Computed values

We ran r²SCAN on NbW4Mo5 (P4/mmm) and found that its ε1 at 633 nm is -1.2 and its imaginary part of the dielectric function at 633 nm is 25.

We ran r²SCAN on NpSi (Pnma) and found that its ε1 at 633 nm is 6.6 and its imaginary part of the dielectric function at 633 nm is 16.

We ran r²SCAN on Zr5AgIn4 (P4/mmm) and found that its ε1 at 633 nm is 2.6 and its imaginary part of the dielectric function at 633 nm is 16.

We ran r²SCAN on ScNi3Ge2 (P6_3/mmc) and found that its ε1 at 633 nm is -3.7 and its imaginary part of the dielectric function at 633 nm is 14.